Simulation summary

We ran GGA-PBE on La₃Y(0001) surface (space group P6₃/mmc) (slab thickness = 12.0 Å) and found that its density of states within about 0.2 eV of the Fermi level is 2.112 states/eV per atom.